| formula | space group | functional | remark | orbital moment of the most magnetic atom in r2SCAN [μB] |
|---|---|---|---|---|
| monoclinic CrGeI4 | P2/m | r2SCAN with spin-orbit coupling in second variation | hardly tested for such a crystal | 0.021 |
| rhombohedral Fe3Y | R-3m | r2SCAN with spin-orbit coupling in second variation | - | 0.036 |
| Cr5Po2Te6 | P-3m1 | r2SCAN with spin-orbit coupling in second variation | - | -0.011 |
| tetragonal GaHgMn2 | P4/mmm | r2SCAN with spin-orbit coupling in second variation | - | -0.003 |
| FeCoPt2 | P4/mmm | r2SCAN with spin-orbit coupling in second variation | - | 0.058 |
| Fe5B3 | I4/mcm | r2SCAN with spin-orbit coupling in second variation | - | 0.039 |
| orthorhombic Fe4SiTa | Cmc21 | r2SCAN with spin-orbit coupling in second variation | - | 0.076 |
| tetragonal AlCo3 | P4/mmm | r2SCAN with spin-orbit coupling in second variation | - | 0.072 |